First-principles data

[DFT-r2SCAN] LuAl3O6 (R3): calculated density = 6.14 g cm⁻³, energy above the convex hull of competing phases = 112 meV per atom, cohesive energy = 6.58 eV/atom
[r²SCAN+rVV10] K2Ga3 (I4/mmm): calculated density = 3.57 g cm⁻³, energy above the convex hull of competing phases = -28 meV per atom, cohesive energy = 2.42 eV/atom
[r²SCAN+U] LiAg2FeF6 (Fm-3m): calculated density = 5.52 g cm⁻³, energy above the convex hull of competing phases = 15 meV per atom
[DFT-r2SCAN] Hf2Ni6Be11 (R-3m): calculated density = 7.11 g cm⁻³, cohesive energy = 4.68 eV/atom, DOS at EF = 0.62 per eV per atom
[DFT-r2SCAN] Si (P42/mnm): calculated density = 2.03 g cm⁻³, energy above the convex hull of competing phases = 145 meV per atom, cohesive energy = 4.52 eV/atom [experimental value: Si (Fd-3m): cohesive energy = 4.68 eV per atom (sublimation energy); Si (diamond, Fd-3m): density = 2.329 g/cm³ (300 K)]
[DFT-PBE] LuUAl4 (F-43m): calculated density = 7.31 g cm⁻³, energy above the convex hull of competing phases = 112 meV per atom, cohesive energy = 4.26 eV/atom, DOS at EF = 1.25 per eV per atom
[DFT-r2SCAN] NdRu2Si2 (I4/mmm): calculated density = 7.73 g cm⁻³, energy above the convex hull of competing phases = -175 meV per atom, DOS at EF = 0.41 per eV per atom
[r²SCAN+U] Cr2O3F (Cmcm): calculated density = 4.73 g cm⁻³, energy above the convex hull of competing phases = 29 meV per atom, DOS at EF = 0.29 per eV per atom